Calculated properties

crystal & symmetry & system & method & shortest bond length of Mo at the dislocation core [Å] & q_Löwdin(Mo) at the dislocation core [e] & distance r from the core center, most stable site [Å] & excess Voronoi volume of the lowest-energy site, evaluated in the undecorated dislocation core [%] \\
\hline
hexagonal titanium (Ti) & No. 194 & Mo_Ti at an edge ⟨a⟩ dislocation with a prismatic glide plane, 1/3⟨11-20⟩(1-100) slip system, line direction ξ = [0001], 1 defect per 9.2 Å of line length & DFT (PBEsol) & 2.50 & -0.25 & 3.9 & -1.6 \\